DFT results

r2SCAN run on Y2MnCoSi2 [P2_1/m] finished: shear modulus = 63 GPa, Young's modulus = 154 GPa
r2SCAN run on Mn3FeB16 [P2/m] finished: shear modulus = 252 GPa, Young's modulus = 582 GPa
r2SCAN run on YTi3Mo2Fe12 [P-62m] finished: shear modulus = 83 GPa, Young's modulus = 209 GPa
r2SCAN run on Mn3Pb [Cmcm] finished: shear modulus = 29 GPa, Young's modulus = 76 GPa
r2SCAN run on La3SnTe2 [P-3m1] finished: shear modulus = 28 GPa, Young's modulus = 71 GPa
r2SCAN run on BaLu2S4 [Pnma] finished: shear modulus = 39 GPa, Young's modulus = 98 GPa
r2SCAN run on Cd4TlAs3 [R-3m] finished: shear modulus = 21 GPa, Young's modulus = 54 GPa
r2SCAN run on Nb2V4CrMnSiB4 [P4/mcc] finished: shear modulus = 187 GPa, Young's modulus = 444 GPa